* ordered MgSnP<sub>0.5</sub>As<sub>1.5</sub> (C2), P-site Te, 1 in every 4 substituted: DFT (r2SCAN) (remark: doubtful) substitution energy 0.68 eV